According to ωB97M-V//ωB97X-D3(BJ), the gas-phase electron-impact dissociative ionization Ag(N<sub>2</sub>) + e⁻ → Ag⁺ + N<sub>2</sub> + 2e⁻ (remark: not checked against measurements) has a thermochemical threshold E<sub>th</sub>(0 K) of 7.26 eV. At the ωB97M-V//ωB97X-D3(BJ) level, the gas-phase EI fragmentation GeH<sub>2</sub>FCl + e⁻ → [GeH<sub>2</sub>Cl]⁺ + F + 2e⁻ (remark: not checked against measurements) shows a thermochemical threshold E<sub>th</sub>(0 K) of 13.29 eV. At the r2SCAN-D4//ωB97X-D3(BJ) level, the gas-phase dissociative ionization e⁻ + BMe2Br → BMeBr + CH3⁺ + 2 e⁻ (remark: not checked against measurements) shows a thermochemical threshold E<sub>th</sub>(0 K) of 14.28 eV. According to ωB97M-V//ωB97X-D3(BJ), the gas-phase dissociative electron attachment e⁻ + AlMe2(OCH2CF3) → AlMe(OCH2CF3) + CH3⁻ (remark: not checked against measurements) has a thermochemical threshold E<sub>th</sub>(0 K) of 3.62 eV. At the B2GP-PLYP-D3(BJ)//ωB97X-D3(BJ) level, the gas-phase dissociative ionization e⁻ + CF3CH2I → CF3CHI + H⁺ + 2 e⁻ (parent molecule: 1,1,1-trifluoro-2-iodoethane) (remark: this method's mean absolute error is over its lab check's limit) shows a thermochemical threshold E<sub>th</sub>(0 K) of 17.76 eV. At the B2GP-PLYP-D3(BJ)//ωB97X-D3(BJ) level, the gas-phase dissociative ionization e⁻ + GaF2I → GaFI + F⁺ + 2 e⁻ (remark: not checked against measurements) shows a thermochemical threshold E<sub>th</sub>(0 K) of 22.45 eV. At the CCSD(T)//ωB97X-D3(BJ) level, the gas-phase dissociative electron attachment e⁻ + Si(OH)2(OMe)2 → Si(OH)2(OMe)⁻ + OCH3 (remark: not checked against measurements) shows a thermochemical threshold E<sub>th</sub>(0 K) of 4.02 eV. At the PBE0-D3(BJ)//ωB97X-D3(BJ) level, the gas-phase dissociative electron attachment e⁻ + In(SiH3)3 → In(SiH3)2⁻ + SiH3 (remark: not checked against measurements) shows a thermochemical threshold E<sub>th</sub>(0 K) of 0.58 eV. At the PBE0-D3(BJ)//ωB97X-D3(BJ) level, the gas-phase dissociative ionization e⁻ + MoO2Cl2(NHMe2) → MoO2Cl(NHMe2) + Cl⁺ + 2 e⁻ (remark: not checked against measurements) shows a thermochemical threshold E<sub>th</sub>(0 K) of 16.32 eV. At the B2GP-PLYP-D3(BJ)//ωB97X-D3(BJ) level, the gas-phase dissociative ionization e⁻ + Pt(CO)2(NH3) → Pt(CO)(NH3) + CO⁺ + 2 e⁻ (remark: not checked against measurements) shows a thermochemical threshold E<sub>th</sub>(0 K) of 14.68 eV. At the r2SCAN-D4//ωB97X-D3(BJ) level, the gas-phase dissociative ionization e⁻ + As(SiMe3)Cl2 → AsCl2 + SiMe3⁺ + 2 e⁻ (remark: not checked against measurements) shows a thermochemical threshold E<sub>th</sub>(0 K) of 8.86 eV. According to B2GP-PLYP-D3(BJ)//ωB97X-D3(BJ), the gas-phase dissociative ionization e⁻ + IrOF3 → IrF3 + O⁺ + 2 e⁻ (remark: not checked against measurements) has a thermochemical threshold E<sub>th</sub>(0 K) of 18.01 eV. According to B2GP-PLYP-D3(BJ)//ωB97X-D3(BJ), the gas-phase dissociative ionization e⁻ + SiMe3(CH2tBu) → SiMe2(CH2tBu) + CH3⁺ + 2 e⁻ (remark: not checked against measurements) has a thermochemical threshold E<sub>th</sub>(0 K) of 13.56 eV. According to PBE0-D3(BJ)//ωB97X-D3(BJ), the gas-phase dissociative electron attachment e⁻ + InCl(OiPr) → InCl + OiPr⁻ (remark: not checked against measurements) has a thermochemical threshold E<sub>th</sub>(0 K) of -0.53 eV. At the ωB97M-V//ωB97X-D3(BJ) level, the gas-phase dissociative electron attachment e⁻ + Ru(allyl)Cl(CO)3 → RuCl(CO)3 + allyl⁻ (remark: not checked against measurements) shows a thermochemical threshold E<sub>th</sub>(0 K) of 2.07 eV. At the PBE0-D3(BJ)//ωB97X-D3(BJ) level, the gas-phase dissociative ionization e⁻ + CoCp(CO)(N2) → Co(CO)(N2)⁺ + Cp + 2 e⁻ (remark: not checked against measurements; a ground state's spin is unsure) shows a thermochemical threshold E<sub>th</sub>(0 K) of 9.67 eV. According to B2GP-PLYP-D3(BJ)//ωB97X-D3(BJ), the gas-phase dissociative ionization e⁻ + TaCl5(py) → TaCl4(py) + Cl⁺ + 2 e⁻ (py: pyridine) (remark: not checked against measurements) has a thermochemical threshold E<sub>th</sub>(0 K) of 16.74 eV. According to r2SCAN-D4//ωB97X-D3(BJ), dissociative ionization of gaseous TeCl<sub>3</sub> into TeCl<sub>2</sub> + Cl⁺ + 2 e⁻ by electron impact (remark: not checked against measurements) has a thermochemical threshold E<sub>th</sub>(0 K) of 14.95 eV. At the r2SCAN-D4//ωB97X-D3(BJ) level, the gas-phase dissociative ionization e⁻ + NSi2H6 → SiH3N + SiH3⁺ + 2 e⁻ (parent molecule: disilylaminyl radical) (remark: not checked against measurements) shows a thermochemical threshold E<sub>th</sub>(0 K) of 12.28 eV. According to ωB97M-V//ωB97X-D3(BJ), dissociative ionization of gaseous Si<sub>2</sub>H<sub>3</sub> into SiHSiH + H⁺ + 2 e⁻ by electron impact (parent molecule: disilenyl radical) (remark: not checked against measurements) has a thermochemical threshold E<sub>th</sub>(0 K) of 15.48 eV. At the ωB97M-V//ωB97X-D3(BJ) level, the reaction AsH(SiH<sub>3</sub>)(g) + e⁻ → AsH⁻(g) + SiH<sub>3</sub>(g) (remark: not checked against measurements) shows a thermochemical threshold E<sub>th</sub>(0 K) of 1.57 eV. At the PBE0-D3(BJ)//ωB97X-D3(BJ) level, the gas-phase dissociative ionization e⁻ + ZnH(vinyl) → Zn(vinyl) + H⁺ + 2 e⁻ (remark: not checked against measurements) shows a thermochemical threshold E<sub>th</sub>(0 K) of 16.89 eV. According to B2GP-PLYP-D3(BJ)//ωB97X-D3(BJ), the gas-phase dissociative electron attachment e⁻ + SnFBr2 → SnFBr + Br⁻ (remark: not checked against measurements) has a thermochemical threshold E<sub>th</sub>(0 K) of -2.00 eV. According to CCSD(T)//ωB97X-D3(BJ), the gas-phase dissociative ionization e⁻ + SiMe2Br2 → SiMe2Br + Br⁺ + 2 e⁻ (remark: not checked against measurements) has a thermochemical threshold E<sub>th</sub>(0 K) of 15.80 eV.